Calculated properties

Calculations on Tl2HgF4 (Cmmm) with DFT-r2SCAN yield an EFG tensor eigenvalue V<sub>zz</sub> for Tl of -9.84 ×10²¹ V/m² and an EFG asymmetry parameter η at the Tl site of 0.38. Calculations on CsBiMn<sub>2</sub>I<sub>8</sub> (R-3) with r²SCAN+U+rVV10 yield an EFG tensor eigenvalue V<sub>zz</sub> for Cs of 3.00 ×10²¹ V/m², an EFG asymmetry parameter η at the Cs site of 0.00, a Cs quadrupolar coupling constant C<sub>Q</sub> (absolute value) of 0.249 MHz, a max. NQR freq. (Cs) of 0.053 MHz, an EFG tensor eigenvalue V<sub>zz</sub> for Bi of 0.055 ×10²¹ V/m² and an EFG asymmetry parameter η at the Bi site of 0.00. Calculations on Tl<sub>2</sub>PbNi<sub>2</sub>O<sub>6</sub> (C2/m) with r²SCAN+U yield an EFG tensor eigenvalue V<sub>zz</sub> for Tl of -14.0 ×10²¹ V/m², an EFG asymmetry parameter η at the Tl site of 0.54, an EFG tensor eigenvalue V<sub>zz</sub> for Pb of 16.7 ×10²¹ V/m², an EFG asymmetry parameter η at the Pb site of 0.45, an EFG tensor eigenvalue V<sub>zz</sub> for Ni of 2.59 ×10²¹ V/m² and an EFG asymmetry parameter η at the Ni site of 0.13. Calculations on Sr<sub>4</sub>SbAsO (I4mm) with r²SCAN+rVV10 yield an EFG tensor eigenvalue V<sub>zz</sub> for Sb of -3.40 ×10²¹ V/m², an EFG asymmetry parameter η at the Sb site of 0.00, a Sb quadrupolar coupling constant C<sub>Q</sub> (absolute value) of 44.6 MHz, a max. NQR freq. (Sb) of 13.4 MHz, an EFG tensor eigenvalue V<sub>zz</sub> for As of -3.35 ×10²¹ V/m² and an EFG asymmetry parameter η at the As site of 0.00.